AM05 predicts that Zn at the In position in MgPt₂In (P4/mmm) (substituted fraction x = 1/8) (remark: doubtful: it includes the strain energy of another functional's geometry) has a substitution energy of -0.3 eV.
MACE-MPA-0 (machine-learned potential) predicts that Te substituting for Se (site 2 of 5) in Ti2Sn3Se10 (P-1) (1 in 20) (remark: doubtful: it includes the strain energy of another functional's geometry) has a substitution energy of 0.4 eV.
GGA-PBEsol gives Ca at the Ba position (17-fold site) in Ba₃Ag₈Ga₃ (P1̄) (substituted fraction x = 1/6) a substitution energy of -0.3 eV.
r2SCAN+D3(BJ)-ATM+SOC gives Na at the In position in phi-AgIn₂ (substituted fraction x = 1/16) (remark: doubtful: it includes the strain energy of another functional's geometry) a substitution energy of -0.3 eV.
r²SCAN gives La at the vanadium position in scheelite scandium orthovanadate (substituted fraction x = 1/8) (remark: doubtful) a substitution energy of 3.7 eV.
r2SCAN+D3(BJ)-ATM gives As at the Se position in Mo₃VS₆Se₂ (Imm2) (substituted fraction x = 1/4) a substitution energy of 1.7 eV.
PET-MAD-S 1.6 (machine-learned potential) gives Ga at the As position (site 2 of 2) in Sc₈As₃Se₄ (C2/m) (substituted fraction x = 1/6) a substitution energy of 2.0 eV.
MACE-MPA-0 (machine-learned potential) gives Cu at the Co position in CoGaGe (P4/nmm) (substituted fraction x = 1/8) a substitution energy of 0.8 eV.
r²SCAN gives Hf at the Ta position in strontium metatantalate (P4/mmm) (substituted fraction x = 1/8) (remark: doubtful) a substitution energy of 1.0 eV.
GGA-PBEsol predicts that Ga at the Ir position in calcium iridate (P6₃22) (substituted fraction x = 1/6) has a substitution energy of -2.4 eV.
r2SCAN+rVV10 gives Mn at the Ge position in D03 Fe₃Ge (substituted fraction x = 1/8) a substitution energy of 0.2 eV.
r²SCAN predicts that Cd at the Zn position (site 1 of 3) in Sr₂Ag₃Zn₄Sn (C222) (substituted fraction x = 1/12) has a substitution energy of 0.0 eV.